First-principles data

According to HSE06, V_O–La_Hf in monoclinic hafnium oxide (charge 0, spin 1/2, on the O site with 3 Hf at a mean 2.08 Å, about C1 symmetry, nucleus: Hf with 6 O at 2.01 to 2.24 Å, 3.57 Å from the atom with the most spin) (remark: hardly checked against measurements for such a metal; the orbital term is left out, and may be large; the isotropic part lacks core polarization) has a ¹⁷⁷Hf principal hyperfine coupling constant (smallest in magnitude) of 95.6 MHz, an intermediate-magnitude principal value of the ¹⁷⁷Hf hyperfine tensor of 98.8 MHz and a largest-magnitude principal value of the ¹⁷⁷Hf hyperfine tensor of 136 MHz.